Q: What does RPBE ΔSCF on r2SCAN+rVV10 geometries give for a Br atom (bonded to Si of the surface) of reacted TiBr4 (split into Br3Ti (on Ni and Si) and Br (on Si)) on bare NiSi (010) substrate (Pnma axes, b < a, c) (coverage 0.89 × 10¹⁴ cm⁻²) (remark: not checked against measurements; the thin slab distorts; the surface is metastable, as it has a lower form; other products may be lower)?
A: The Br 3d5/2 binding energy shift relative to Br bonded to Ti in gas-phase TiBr₄ (work function of the adsorbate-free surface added) is -2.52 eV.